We ran r²SCAN on AlZnON (Pca2_1, No. 29) and found that its STH binding energy is 0.12 eV and its depth of the hole polaron level is 0.79 eV.
We ran r2SCAN+rVV10 on CdCN2 (cadmium cyanamide) (R-3m, No. 166) (remark: no self-trapped carrier was found) and found that its STH binding energy is 0.00 eV.
We ran r²SCAN on Ca2PN3 (Cmce, No. 64) (remark: no self-trapped carrier was found) and found that its STH binding energy is 0.00 eV.
We ran r²SCAN on SnZr3O8 (P1, No. 1) and found that its STH binding energy is 0.67 eV, its depth of the hole polaron level is 1.76 eV and its depth of the small hole polaron state localised on oxygen is 1.76 eV.